Within r2SCAN+D3(BJ), Sn2PtS6 in C2/m is found to have a volume per atom of 21.6 A^3/atom.